Calculated properties

compound & symmetry & system & method & result \\
\hline
TaSn$_2$S$_2$Se$_4$ & No. 8 & - & LDA & DOS near E$_F$ (about ±0.2 eV) 0.211 states/eV per atom \\
Ca$_2$Ir$_2$Al & No. 71 & uniaxially strained by +0.75% along [001] & SCAN+rVV10 & DOS near E$_F$ (about ±0.2 eV) 0.452 states/eV per atom \\
Mg3La3Pt2Pd & P-62m & +0.5% biaxial strain in the (0001) plane & MS1 & DOS near E$_F$ (about ±0.2 eV) 0.710 states/eV per atom; strain-induced change in total energy 0.296 meV per atom; average in-plane stress (tensile positive) 0.388 GPa \\
NiNb$_4$ & No. 12 & - & LDA & DOS near E$_F$ (about ±0.2 eV) 0.962 states/eV per atom \\